DFT results

According to r²SCAN, Au2ZnSb (C2/m) has an Au-site V_zz of 6.54 ×10²¹ V/m², a gold electric field gradient (EFG) asymmetry parameter of 0.90, a modulus of the gold nuclear quadrupole coupling e²Qq/h of 86.5 MHz and a frequency of the uppermost Au NQR line of 48.7 MHz.
According to r²SCAN+rVV10, Rb4AuCl3 (Cmmm) has an Au-site V_zz of -1.04 ×10²¹ V/m², a gold electric field gradient (EFG) asymmetry parameter of 0.88, a modulus of the gold nuclear quadrupole coupling e²Qq/h of 13.8 MHz and a frequency of the uppermost Au NQR line of 7.71 MHz.